Simulation summary

We ran r²SCAN ΔSCF on r²SCAN+rVV10 geometries on a surface Mo atom (bonded to 10 Mo, and to C and Zn of the adsorbate; 0.2 Å above the adsorbate-free surface's top heavy atom) beside intact adsorbed ZnEt2 on bare Mo(110) (coverage 0.89 per nm²) (remark: its lab check passed, but had no case like this; at best metastable, as a reacted form is lower) and found that its Mo 3d5/2 core-electron binding energy (CEBE) from E_F on a scale anchored to one measured line is 227.76 eV, its Mo 3d5/2 BE shift from the substrate signal is -0.14 eV, its Mo 3d5/2 initial-state shift vs. the substrate line is -0.04 eV and its relaxation contribution to the Mo 3d5/2 chemical shift with respect to the substrate peak is -0.10 eV.